Relaxed structures from a DFT study of Si on Al's site next to Zn on Al's site in Al2O3 (R-3c)

They can include metastable forms and reference structures, such as a clean host or a free molecule. Learned potentials proposed many of the starting structures, and made any amorphous part.

A periodic cell (Al74O114SiZn), relaxed in HSE06:
190
Lattice="4.7529 10.9763 -4.3267 7.1293 -9.6043 -4.3267 -11.8822 -1.372 -4.3267" pbc="T T T"
O -0.738 -1.478 -11.897
O 1.645 0.118 -11.898
O -0.926 1.357 -11.924
Al -0.001 0.002 -11.058
Al -0.007 -2.735 -10.576
Al -2.375 1.361 -10.589
Al 2.37 1.376 -10.57
O -1.633 2.869 -9.853
O -3.829 4.095 -9.853
O -1.669 5.384 -9.853
O -1.653 -5.376 -9.729
O -3.83 -4.112 -9.742
O 0.914 -4.113 -9.737
O -1.651 -2.854 -9.735
O 3.09 -2.84 -9.706
O -4.025 -1.26 -9.739
O 0.722 -1.253 -9.732
O 5.48 -1.257 -9.733
O -1.461 0.002 -9.739
O 3.295 0.01 -9.723
O -4.022 1.255 -9.745
O 0.717 1.269 -9.739
O 5.485 1.265 -9.732
O 3.108 2.859 -9.737
O 0.923 4.122 -9.745
Al -4.759 -5.469 -8.911
Al -0.001 -5.488 -8.895
Al -2.38 -1.373 -8.891
Al 2.369 -1.362 -8.883
Al 7.129 -1.372 -8.895
Al -4.725 2.745 -8.899
Al 4.758 2.748 -8.891
Al -0.016 2.768 -8.899
Al -2.39 6.835 -8.899
Al -4.77 -8.232 -8.41
Al -2.38 -4.12 -8.416
Al 2.378 -4.109 -8.414
Al -4.761 0.002 -8.407
Al -0.003 0.011 -8.415
Al 4.754 0 -8.411
Al 9.503 0.004 -8.416
Al 2.378 4.108 -8.407
Al -4.748 8.238 -8.407
Zn -2.377 4.116 -8.144
O -0.93 -9.59 -7.566
O -3.121 -8.338 -7.57
O -0.731 -6.746 -7.572
O -3.32 -5.505 -7.582
O 1.455 -5.485 -7.576
O -5.466 -4.224 -7.597
O -0.734 -4.229 -7.573
O 4.027 -4.227 -7.572
O -3.105 -2.644 -7.571
O 1.646 -2.633 -7.559
O 6.404 -2.634 -7.576
O -5.678 -1.378 -7.571
O -0.922 -1.37 -7.573
O 3.831 -1.37 -7.559
O 8.586 -1.367 -7.573
O -3.111 -0.136 -7.567
O 1.645 -0.114 -7.567
O 6.404 -0.11 -7.572
O -5.524 1.462 -7.575
O -0.743 1.495 -7.592
O 4.041 1.484 -7.566
O 8.773 1.512 -7.582
O 1.495 2.718 -7.575
O 6.221 2.755 -7.57
O -5.465 4.012 -7.592
O 4.031 4.004 -7.571
O -7.856 5.599 -7.573
O 1.672 5.606 -7.567
O -0.924 6.842 -7.592
O -5.692 6.878 -7.567
O -3.102 8.169 -7.575
O -5.576 -6.767 -7.537
O -3.386 2.612 -7.542
O -0.57 3.995 -7.542
O 8.809 4.096 -7.537
O -3.175 5.742 -7.542
Al -2.378 -6.864 -6.727
Al 2.373 -6.856 -6.732
Al -4.755 -2.745 -6.732
Al -0.005 -2.743 -6.733
Al 4.757 -2.744 -6.732
Al 9.508 -2.74 -6.733
Al -2.38 1.345 -6.723
Al -7.145 1.363 -6.73
Al 2.391 1.364 -6.73
Al 7.126 1.375 -6.727
Al -4.776 5.504 -6.723
Al 0.024 5.5 -6.723
Al 4.754 5.487 -6.732
Al -2.378 9.621 -6.73
Si -7.13 -6.86 -6.609
Al -4.745 -5.48 -6.262
Al -0.005 -5.49 -6.253
Al 4.752 -5.488 -6.258
Al 7.129 -1.367 -6.253
Al -4.76 2.717 -6.251
Al 0.026 2.752 -6.251
Al -2.397 6.879 -6.251
Al 7.117 6.864 -6.262
Al 2.382 -9.6 -6.242
Al -7.131 -1.379 -6.243
Al -2.382 -1.382 -6.249
Al 2.377 -1.379 -6.242
Al -9.513 2.747 -6.242
Al 4.758 2.747 -6.243
Al 2.387 6.861 -6.249
O 3.115 -8.108 -5.39
O 0.924 -6.857 -5.411
O 5.67 -6.86 -5.413
O -1.65 -5.599 -5.412
O 3.105 -5.597 -5.413
O 7.839 -5.596 -5.39
O -8.785 -4.005 -5.418
O -4.025 -4.01 -5.412
O 0.722 -4.004 -5.416
O 5.482 -4.007 -5.413
O -6.212 -2.757 -5.412
O 3.302 -2.761 -5.39
O -1.456 -2.746 -5.408
O -8.784 -1.481 -5.411
O -4.03 -1.492 -5.405
O 0.728 -1.487 -5.403
O 5.48 -1.489 -5.411
O -6.41 0.105 -5.397
O -1.649 0.105 -5.41
O 3.105 0.105 -5.405
O -8.592 1.375 -5.405
O -3.84 1.353 -5.379
O 0.923 1.37 -5.407
O 5.674 1.367 -5.411
O -6.406 2.631 -5.406
O -1.65 2.633 -5.421
O 3.113 2.629 -5.397
O -4.025 4.228 -5.421
O 0.747 4.231 -5.379
O 5.492 4.232 -5.412
O -1.457 5.488 -5.421
O 3.306 5.489 -5.405
O 0.733 6.752 -5.41
O 5.484 6.752 -5.412
O 3.105 8.345 -5.408
O 0.922 9.607 -5.403
Al 4.772 -8.238 -4.584
Al -2.375 -4.118 -4.564
Al 2.361 -4.13 -4.584
Al -9.513 0.003 -4.564
Al -4.759 -0.011 -4.556
Al -0.001 0 -4.568
Al 4.753 -0.007 -4.564
Al -2.377 4.116 -4.576
Al 2.388 4.117 -4.556
Al 4.753 8.235 -4.564
Al 2.384 -6.846 -4.083
Al -4.761 -2.751 -4.088
Al 4.76 -2.759 -4.083
Al 0.004 -2.744 -4.089
Al -7.131 1.374 -4.084
Al -2.385 1.371 -4.087
Al 2.375 1.371 -4.084
Al 0.004 5.482 -4.087
Al 4.763 5.485 -4.088
O 1.637 -5.365 -3.271
O 1.674 -2.866 -3.255
O 3.894 -4.189 -3.21
O -0.912 -4.11 -3.244
O -3.106 -2.857 -3.246
O -5.478 -1.261 -3.241
O -0.725 -1.264 -3.247
O 4.027 -1.278 -3.244
O -3.296 -0.001 -3.233
O 1.454 -0.003 -3.246
O 4.016 1.246 -3.239
O -5.483 1.26 -3.233
O -0.731 1.259 -3.249
O -3.106 2.857 -3.245
O 1.649 2.855 -3.233
O -0.922 4.114 -3.245
O 3.83 4.12 -3.241
O 1.648 5.379 -3.233
Al -2.376 -1.376 -2.406
Al 2.379 -1.371 -2.4
Al -0.003 2.74 -2.406
Al 0.003 -0.003 -1.927
O 0.92 -1.373 -1.085
O -1.647 -0.116 -1.089
O 0.722 1.486 -1.085

A periodic cell (Al74O114SiZn, charge -2), relaxed in HSE06:
190
Lattice="4.7529 10.9763 -4.3267 7.1293 -9.6043 -4.3267 -11.8822 -1.372 -4.3267" pbc="T T T"
O -0.731 -1.475 -11.908
O 1.641 0.11 -11.922
O -0.958 1.376 -11.873
Al 0.004 0.004 -11.059
Al -0.001 -2.741 -10.574
Al -2.373 1.368 -10.571
Al 2.376 1.376 -10.636
O 3.297 0.003 -9.763
O -4.009 1.252 -9.754
O 0.728 1.255 -9.756
O 3.101 2.857 -9.754
O -1.637 -5.306 -9.721
O -3.837 -4.103 -9.726
O 0.922 -4.103 -9.727
O 3.099 -2.857 -9.739
O -1.652 -2.829 -9.738
O -4.025 -1.267 -9.727
O 0.727 -1.263 -9.749
O 5.485 -1.259 -9.735
O -1.454 -0.006 -9.74
O 5.481 1.26 -9.74
O -1.64 2.861 -9.743
O -3.826 4.094 -9.735
O 0.921 4.122 -9.739
O -1.644 5.371 -9.734
Al -4.752 -5.486 -8.893
Al 0.018 -5.475 -8.864
Al -2.369 -1.36 -8.887
Al 2.376 -1.353 -8.902
Al 7.117 -1.372 -8.89
Al -4.739 2.726 -8.887
Al 0.019 2.736 -8.897
Al 4.737 2.736 -8.895
Al -2.379 6.84 -8.881
Al -4.769 -8.236 -8.376
Al -2.367 -4.103 -8.411
Al 2.381 -4.106 -8.413
Al -4.757 -0.022 -8.413
Al 0.018 0.012 -8.409
Al 4.735 0.011 -8.411
Al 9.494 0.002 -8.412
Al -2.361 4.111 -8.41
Al 2.375 4.099 -8.409
Al -4.742 8.225 -8.374
O -0.923 -9.601 -7.593
O -3.132 -8.339 -7.557
O -5.486 -6.744 -7.567
O -3.29 -5.488 -7.58
O -5.472 -4.235 -7.573
O -0.726 -4.201 -7.56
O 4.027 -4.227 -7.572
O -3.098 -2.632 -7.567
O 1.644 -2.636 -7.571
O 6.401 -2.632 -7.572
O -5.681 -1.381 -7.554
O -0.914 -1.366 -7.568
O 3.844 -1.41 -7.631
O 8.578 -1.365 -7.57
O -3.095 -0.123 -7.572
O 1.651 -0.123 -7.599
O 6.396 -0.112 -7.566
O -5.333 1.494 -7.603
O -0.76 1.491 -7.621
O 4.032 1.492 -7.591
O 8.765 1.477 -7.573
O 1.447 2.746 -7.589
O 6.214 2.744 -7.569
O -3.264 2.767 -7.564
O -5.49 4.006 -7.57
O -0.722 4.013 -7.571
O 4.046 4.032 -7.62
O 8.764 4.006 -7.569
O -7.864 5.62 -7.576
O -3.097 5.587 -7.564
O 1.651 5.601 -7.569
O -0.91 6.846 -7.565
O -5.675 6.854 -7.565
O -0.689 -6.703 -7.51
O 1.474 -5.449 -7.532
O -3.09 8.088 -7.542
Zn -7.093 1.421 -6.83
Al -7.13 -6.867 -6.726
Al -2.362 -6.864 -6.737
Al 2.367 -6.86 -6.732
Al -4.739 -2.753 -6.73
Al 0.003 -2.733 -6.721
Al 4.751 -2.735 -6.738
Al 9.498 -2.727 -6.732
Al -2.374 1.375 -6.738
Al 7.122 1.375 -6.722
Al -4.752 5.478 -6.725
Al 0.008 5.481 -6.721
Al 4.735 5.485 -6.733
Al -2.382 9.613 -6.74
Al 2.379 1.369 -6.548
Al 4.718 -5.467 -6.251
Al 2.374 -1.379 -6.284
Al 0.003 2.738 -6.272
Al 4.75 2.744 -6.265
Al 2.37 -9.605 -6.249
Al -4.746 -5.493 -6.248
Al 0.002 -5.482 -6.23
Al -7.069 -1.408 -6.224
Al -2.369 -1.362 -6.243
Al 7.119 -1.368 -6.244
Al -4.748 2.738 -6.24
Al -9.488 2.825 -6.213
Al 7.12 6.809 -6.246
Al -2.373 6.86 -6.238
Al 2.374 6.859 -6.249
O 3.146 0.019 -5.544
O 0.837 1.368 -5.517
O 3.145 2.709 -5.513
O 3.1 -8.123 -5.405
O 0.93 -6.862 -5.399
O 5.606 -6.822 -5.397
O -1.652 -5.589 -5.402
O 3.09 -5.597 -5.403
O 7.835 -5.598 -5.41
O -8.785 -4.099 -5.389
O -4.008 -4.014 -5.41
O 0.722 -3.996 -5.392
O 5.482 -4.002 -5.41
O -6.174 -2.789 -5.399
O 3.296 -2.766 -5.425
O -1.457 -2.734 -5.399
O -4.017 -1.492 -5.402
O 0.731 -1.481 -5.395
O 5.478 -1.492 -5.411
O -1.644 0.112 -5.405
O -3.821 1.36 -5.403
O 5.675 1.369 -5.397
O -1.654 2.637 -5.412
O -4.013 4.239 -5.409
O 0.725 4.229 -5.399
O 5.488 4.233 -5.407
O -1.453 5.49 -5.4
O 3.289 5.503 -5.43
O 5.471 6.748 -5.407
O 0.728 6.753 -5.405
O 3.099 8.347 -5.408
O 0.91 9.597 -5.407
O -8.657 -1.69 -5.329
O -6.402 0.053 -5.341
O -6.302 2.701 -5.306
O -8.589 1.635 -5.2
Al -9.477 0.042 -4.719
Al 4.735 -8.224 -4.556
Al -2.367 -4.12 -4.563
Al 2.373 -4.113 -4.565
Al -4.76 -0.007 -4.559
Al 4.652 -0.005 -4.623
Al 0.062 0.071 -4.607
Al 2.4 4.043 -4.612
Al -2.375 4.111 -4.571
Al 4.751 8.232 -4.562
Al 2.365 -6.863 -4.087
Al -4.751 -2.757 -4.083
Al 4.756 -2.755 -4.097
Al -0.001 -2.72 -4.084
Al -7.115 1.408 -4.119
Al -2.375 1.364 -4.099
Al 0.007 5.483 -4.082
Al 4.736 5.494 -4.096
O 3.832 -4.133 -3.251
O 3.959 1.142 -3.307
O 3.729 4.22 -3.277
O 1.643 -5.379 -3.239
O -0.92 -4.1 -3.246
O -3.104 -2.859 -3.243
O 1.648 -2.868 -3.239
O -5.47 -1.281 -3.229
O 4.03 -1.315 -3.24
O -0.722 -1.249 -3.226
O -3.296 -0.006 -3.243
O 1.477 -0.011 -3.213
O -5.473 1.253 -3.227
O -0.732 1.26 -3.24
O 1.612 2.817 -3.241
O -3.113 2.854 -3.25
O -0.936 4.118 -3.243
O 1.608 5.39 -3.212
Si 2.393 1.367 -2.746
Al -2.39 -1.378 -2.405
Al -0.085 2.757 -2.352
Al 2.423 -1.466 -2.346
Al -0.06 -0.03 -1.894
O 0.925 -1.383 -1.078
O -1.691 -0.12 -1.074
O 0.515 1.472 -1

A periodic cell (Al74O114SiZn, charge +1, net moment 1 μB), relaxed in DD-r2SCAN (32.2% exact exchange):
190
Lattice="4.7188 10.8976 -4.2966 7.0782 -9.5354 -4.2966 -11.797 -1.3622 -4.2966" pbc="T T T"
O -0.717 -1.465 -11.826
O 1.637 0.107 -11.82
O -0.916 1.359 -11.817
Al -0.002 0.002 -10.979
Al 0.002 -2.716 -10.5
Al -2.365 1.364 -10.502
Al 2.363 1.362 -10.501
O -3.802 -4.087 -9.673
O 0.931 -4.07 -9.664
O -1.636 -2.785 -9.67
O 3.092 -2.831 -9.663
O 5.444 -1.255 -9.664
O -4.007 -1.249 -9.662
O 0.726 -1.244 -9.668
O -1.445 0.012 -9.664
O 3.275 -0.001 -9.663
O 5.443 1.25 -9.667
O -4.005 1.252 -9.667
O 0.726 1.256 -9.668
O -1.641 2.833 -9.666
O 3.082 2.834 -9.668
O -3.81 4.086 -9.666
O 0.914 4.086 -9.671
O -1.637 5.336 -9.667
O -1.577 -5.209 -9.633
Al -4.724 -5.43 -8.823
Al 0.016 -5.427 -8.823
Al 2.361 -1.363 -8.835
Al 7.082 -1.364 -8.829
Al -2.364 -1.346 -8.831
Al -4.723 2.725 -8.829
Al -0.004 2.726 -8.839
Al 4.721 2.724 -8.838
Al -2.359 6.801 -8.826
Al 2.366 -4.082 -8.353
Al -4.721 0.005 -8.357
Al -0.005 -0.001 -8.359
Al 4.726 -0.006 -8.359
Al 9.436 -0.002 -8.353
Al -2.364 4.083 -8.355
Al 2.359 4.092 -8.364
Al -4.711 8.167 -8.353
Al -4.734 -8.181 -8.349
Al -2.339 -4.071 -8.346
O -0.912 -9.539 -7.513
O -3.083 -8.283 -7.534
O -5.445 -6.699 -7.518
O -0.728 -6.696 -7.526
O -3.273 -5.449 -7.532
O 1.449 -5.446 -7.519
O -5.444 -4.191 -7.52
O -0.712 -4.181 -7.49
O 4.002 -4.199 -7.518
O -3.086 -2.608 -7.518
O 1.641 -2.609 -7.515
O 6.353 -2.618 -7.519
O -0.914 -1.354 -7.512
O 8.526 -1.367 -7.518
O -5.662 -1.346 -7.513
O 3.803 -1.349 -7.499
O -3.088 -0.106 -7.519
O 1.636 -0.112 -7.519
O 6.357 -0.113 -7.517
O -5.459 1.467 -7.52
O -0.713 1.471 -7.506
O 3.997 1.466 -7.517
O 8.713 1.471 -7.517
O -3.28 2.721 -7.518
O 1.446 2.727 -7.519
O 6.16 2.722 -7.518
O -5.447 3.978 -7.519
O -0.724 3.973 -7.521
O 3.986 3.963 -7.505
O 8.712 3.975 -7.518
O -7.799 5.567 -7.523
O -3.082 5.557 -7.517
O 1.637 5.558 -7.52
O -5.631 6.815 -7.525
O -0.911 6.808 -7.516
O -3.079 8.062 -7.519
Al -7.081 -6.811 -6.681
Al -2.361 -6.808 -6.69
Al 2.36 -6.81 -6.682
Al -4.718 -2.723 -6.681
Al 0.001 -2.716 -6.676
Al 4.719 -2.726 -6.68
Al 9.456 -2.707 -6.656
Al -7.085 1.35 -6.675
Al -2.364 1.362 -6.684
Al 2.357 1.361 -6.743
Al 7.079 1.359 -6.684
Al 0.001 5.446 -6.691
Al 4.715 5.445 -6.687
Al -4.719 5.451 -6.68
Al -2.357 9.532 -6.681
Al 2.361 -9.54 -6.207
Al 4.723 -5.454 -6.205
Al -4.72 -5.45 -6.205
Al 0 -5.439 -6.203
Al -7.078 -1.395 -6.187
Al -2.362 -1.365 -6.209
Al 2.351 -1.372 -6.212
Al 7.082 -1.363 -6.208
Al -4.728 2.725 -6.205
Al -0.004 2.728 -6.215
Al 4.727 2.716 -6.214
Al -2.357 6.809 -6.206
Al 2.361 6.808 -6.207
Al 7.078 6.811 -6.206
Zn -9.418 2.748 -6.137
O 3.076 -8.065 -5.371
O 0.91 -6.808 -5.37
O 5.628 -6.824 -5.377
O -1.637 -5.559 -5.368
O 3.084 -5.56 -5.37
O 7.725 -5.575 -5.384
O -8.714 -3.976 -5.371
O -3.994 -3.978 -5.372
O 0.728 -3.972 -5.361
O 5.439 -3.975 -5.369
O -6.162 -2.736 -5.368
O -1.444 -2.716 -5.359
O 3.273 -2.716 -5.365
O -8.713 -1.478 -5.376
O -4.002 -1.474 -5.375
O 0.726 -1.467 -5.368
O 5.44 -1.471 -5.37
O -6.366 0.097 -5.394
O -1.641 0.109 -5.372
O -8.488 1.286 -5.365
O 0.954 1.339 -5.362
O -3.811 1.361 -5.372
O 5.62 1.359 -5.368
O -6.37 2.613 -5.375
O -1.631 2.606 -5.369
O -3.997 4.194 -5.371
O 0.723 4.189 -5.376
O 5.43 4.191 -5.364
O -1.447 5.441 -5.372
O 3.27 5.438 -5.37
O 0.726 6.691 -5.363
O 5.439 6.705 -5.373
O 3.085 8.285 -5.376
O 0.914 9.531 -5.371
O 3.056 0.141 -5.331
O 3.062 2.561 -5.347
Al 4.708 -8.175 -4.531
Al -2.359 -4.085 -4.535
Al 2.363 -4.088 -4.533
Al -9.45 -0.023 -4.521
Al -4.722 -0.005 -4.538
Al -0.022 -0.015 -4.54
Al 4.733 -0.011 -4.533
Al -2.366 4.077 -4.536
Al 2.348 4.079 -4.533
Al 4.72 8.186 -4.539
Al 2.357 -6.81 -4.058
Al -4.717 -2.728 -4.056
Al 0.004 -2.733 -4.055
Al 4.716 -2.729 -4.057
Si 2.35 1.344 -4.128
Al -2.368 1.358 -4.059
Al -0.03 5.446 -4.072
Al 4.727 5.477 -4.071
Al -7.075 1.366 -4.041
O 1.624 2.688 -3.356
O 1.517 0.06 -3.286
O 3.89 1.272 -3.285
O 3.82 4.06 -3.266
O 1.642 5.345 -3.256
O 1.633 -5.339 -3.219
O -0.914 -4.09 -3.22
O 3.802 -4.086 -3.221
O -3.08 -2.835 -3.221
O 1.64 -2.824 -3.221
O -5.444 -1.253 -3.227
O -0.695 -1.243 -3.217
O 3.999 -1.245 -3.222
O -3.272 -0.006 -3.224
O -5.441 1.249 -3.228
O -0.722 1.233 -3.23
O -3.081 2.831 -3.224
O -0.904 4.072 -3.229
Al -2.36 -1.366 -2.385
Al 2.367 -1.362 -2.385
Al 0.01 2.7 -2.408
Al -0.024 0.007 -1.897
O 0.92 -1.345 -1.099
O -1.645 -0.111 -1.074
O 0.727 1.468 -1.09

A periodic cell (Al74O114SiZn), relaxed in DD-r2SCAN (32.2% exact exchange):
190
Lattice="4.7188 10.8976 -4.2966 7.0782 -9.5354 -4.2966 -11.797 -1.3622 -4.2966" pbc="T T T"
O -0.733 -1.467 -11.816
O 1.633 0.116 -11.817
O -0.919 1.348 -11.841
Al 0 0.002 -10.982
Al -0.006 -2.716 -10.504
Al -2.357 1.35 -10.516
Al 2.354 1.366 -10.499
O -1.621 2.849 -9.785
O -3.801 4.065 -9.785
O -1.658 5.345 -9.785
O -1.641 -5.339 -9.663
O -3.803 -4.083 -9.676
O 0.907 -4.084 -9.67
O -1.639 -2.834 -9.669
O -3.995 -1.253 -9.673
O 0.717 -1.245 -9.666
O 5.442 -1.249 -9.667
O -1.451 0.001 -9.672
O 3.271 0.01 -9.657
O -3.993 1.246 -9.679
O 0.713 1.26 -9.673
O 5.446 1.256 -9.666
O 3.086 2.838 -9.671
O 0.916 4.092 -9.679
O 3.069 -2.819 -9.64
Al -4.724 -5.43 -8.849
Al 0 -5.449 -8.834
Al -2.363 -1.363 -8.83
Al 2.352 -1.353 -8.822
Al 7.078 -1.363 -8.834
Al -4.692 2.725 -8.837
Al -0.015 2.748 -8.837
Al 4.723 2.728 -8.83
Al -2.373 6.786 -8.837
Al -4.736 -8.173 -8.354
Al -2.362 -4.091 -8.359
Al 2.361 -4.08 -8.358
Al -4.727 0.002 -8.351
Al -0.003 0.01 -8.358
Al 4.72 0 -8.355
Al 9.435 0.004 -8.359
Al 2.361 4.079 -8.351
Al -4.714 8.178 -8.351
Zn -2.36 4.086 -8.102
O -0.922 -9.522 -7.515
O -3.099 -8.277 -7.519
O -5.537 -6.719 -7.487
O -0.726 -6.699 -7.521
O -3.296 -5.466 -7.53
O 1.445 -5.446 -7.524
O -5.427 -4.194 -7.545
O -0.729 -4.198 -7.522
O 3.997 -4.196 -7.521
O -3.083 -2.626 -7.519
O 1.634 -2.615 -7.508
O 6.358 -2.616 -7.524
O -5.637 -1.368 -7.52
O -0.915 -1.36 -7.521
O 3.805 -1.361 -7.508
O 8.525 -1.358 -7.522
O -3.089 -0.134 -7.516
O 1.634 -0.113 -7.516
O 6.358 -0.109 -7.521
O -5.485 1.451 -7.524
O -0.738 1.483 -7.54
O 4.011 1.472 -7.515
O 8.71 1.5 -7.53
O -3.36 2.595 -7.492
O 1.485 2.698 -7.524
O 6.177 2.735 -7.519
O -5.426 3.983 -7.54
O -0.568 3.966 -7.492
O 4.002 3.976 -7.52
O 8.746 4.068 -7.487
O -7.8 5.558 -7.521
O 1.66 5.565 -7.516
O -3.152 5.698 -7.492
O -5.65 6.828 -7.516
O -0.916 6.793 -7.54
O -3.08 8.11 -7.524
Al -2.361 -6.815 -6.681
Al 2.356 -6.807 -6.686
Al -4.721 -2.725 -6.685
Al -0.005 -2.724 -6.686
Al 4.723 -2.725 -6.686
Al 9.44 -2.721 -6.686
Al -2.363 1.336 -6.678
Al -7.093 1.353 -6.683
Al 2.373 1.354 -6.684
Al 7.075 1.364 -6.681
Al 4.72 5.447 -6.685
Al -4.74 5.464 -6.678
Al 0.023 5.459 -6.678
Al -2.36 9.552 -6.683
Si -7.079 -6.811 -6.567
Al 2.365 -9.531 -6.201
Al -0.005 -5.451 -6.212
Al -4.711 -5.441 -6.22
Al 4.718 -5.449 -6.217
Al -7.08 -1.369 -6.202
Al -2.365 -1.372 -6.208
Al 2.36 -1.37 -6.201
Al 7.078 -1.358 -6.212
Al -9.445 2.727 -6.201
Al -4.725 2.698 -6.21
Al 0.025 2.732 -6.21
Al 4.724 2.727 -6.202
Al -2.38 6.829 -6.21
Al 2.369 6.811 -6.208
Al 7.066 6.814 -6.22
O 3.093 -8.05 -5.354
O 0.917 -6.808 -5.375
O 5.629 -6.811 -5.377
O -1.637 -5.558 -5.376
O 3.083 -5.556 -5.377
O 7.784 -5.556 -5.354
O -8.722 -3.977 -5.382
O -3.995 -3.982 -5.376
O 0.717 -3.976 -5.379
O 5.443 -3.979 -5.377
O -6.168 -2.737 -5.376
O -1.446 -2.726 -5.372
O 3.278 -2.741 -5.354
O -8.721 -1.47 -5.375
O -4 -1.48 -5.369
O 0.724 -1.476 -5.367
O 5.442 -1.478 -5.375
O -6.364 0.104 -5.361
O -1.637 0.104 -5.374
O 3.083 0.103 -5.369
O -8.531 1.364 -5.369
O 0.916 1.36 -5.371
O 5.633 1.356 -5.375
O -6.359 2.613 -5.371
O -1.637 2.615 -5.384
O 3.091 2.61 -5.361
O -3.996 4.197 -5.384
O 5.453 4.201 -5.376
O -1.447 5.448 -5.384
O 3.281 5.449 -5.369
O 0.728 6.704 -5.374
O 5.445 6.704 -5.376
O 3.083 8.284 -5.372
O 0.915 9.538 -5.367
O -3.813 1.343 -5.344
O 0.742 4.2 -5.344
Al 4.737 -8.178 -4.552
Al 2.345 -4.101 -4.552
Al -2.358 -4.089 -4.533
Al -9.444 0.002 -4.533
Al -4.725 -0.011 -4.525
Al -0.001 0 -4.537
Al 4.719 -0.007 -4.533
Al -2.36 4.086 -4.545
Al 2.371 4.087 -4.525
Al 4.719 8.176 -4.533
Al 2.367 -6.797 -4.057
Al -4.727 -2.732 -4.062
Al 0.004 -2.725 -4.063
Al 4.726 -2.739 -4.057
Al -7.079 1.363 -4.058
Al -2.367 1.361 -4.061
Al 2.358 1.361 -4.058
Al 0.004 5.443 -4.061
Al 4.728 5.446 -4.062
O 1.626 -5.327 -3.248
O 3.868 -4.16 -3.19
O -0.904 -4.081 -3.223
O -3.084 -2.836 -3.225
O 1.662 -2.845 -3.234
O -5.439 -1.253 -3.22
O -0.72 -1.256 -3.225
O 3.998 -1.269 -3.222
O -3.272 -0.001 -3.212
O 1.444 -0.004 -3.225
O 3.988 1.238 -3.218
O -5.444 1.251 -3.212
O -0.726 1.25 -3.228
O -3.084 2.836 -3.224
O 1.637 2.833 -3.212
O -0.915 4.084 -3.224
O 3.803 4.09 -3.22
O 1.636 5.341 -3.212
Al -2.358 -1.367 -2.39
Al 2.362 -1.361 -2.384
Al -0.003 2.72 -2.39
Al 0.003 -0.003 -1.916
O 0.912 -1.363 -1.079
O -1.635 -0.115 -1.082
O 0.718 1.474 -1.078
